First-principles data

HSE06-D3(BJ)//r2SCAN+rVV10 with a ωB97M-V cluster correction predicts that the etch step (*O)Si(OH)3 + H2O(g) + NH3(g) → *OH + NH3(g) + Si(OH)4(g) (H2O breaking the last Si-O back bond, with NH3 as the proton's relay; once the site has reacted with 1 H2O) on α-quartz SiO$_{2}$(0001) with a silanol number of 9.7 OH/nm² (all geminal) (1.44 nm² cell) (remark: r2SCAN+rVV10 missed its lab check on barriers) has an activation barrier relative to the adsorbed reactants of 0.93 eV and an E(TS) − E(separated reactants) of -0.20 eV.
ωB97M-V//r2SCAN+rVV10 predicts that the reaction HfCp(OMe)3 → Hf(C5H5)(OMe)2* + OMe* (opening one of the surface's Si-Si bonds; HfCp(OMe)3 = (cyclopentadienyl)trimethoxohafnium) on Si(100)-(2×1):H with one H per dimer atom (1.18 nm² cell) (remark: r2SCAN+rVV10 missed its lab check on barriers; a lower path may exist) has an activation energy from the adsorbed state of 2.00 eV and an apparent barrier (transition state vs. separated reactants) of 1.33 eV.
HSE06-D3(BJ)//r2SCAN+rVV10 predicts that the reaction C6H6O3P* + H* → C6H6 + HO3P* at a full inhibitor layer of phenylphosphonic acid (bound by PhPO3H2 + OH* → PC6H6O3* + H2O; 3.6 per nm²) on amorphous Al$_{2}$O$_{3}$ surface bearing 7.2 OH groups per nm² (1.11 nm² cell) (remark: r2SCAN+rVV10 missed its lab check on layers' densities and losses; a higher saddle may lie on the way; one patch of a glass that a learned potential made; the slab has a lower form) has a reaction barrier of 2.83 eV.
r2SCAN+rVV10 gives the etch step (*Si)2(*SiF)GeF → the surface without it + GeF2(g) (GeF2 leaving, with its neighbour's F) on Si$_{0.5}$Ge$_{0.5}$(100)(2×1) with one F per dimer atom (at a site where one Ge atom starts bonded to F at 1.74, Si at 2.40, Si at 2.41, Si at 2.46 Å, 1.22 nm² cell) (remark: this method missed its lab check on barriers; for the first to leave a perfect terrace; one random arrangement of the alloy; the products lie above the transition state; the saddle covers only part of the step) an energy barrier of 1.96 eV.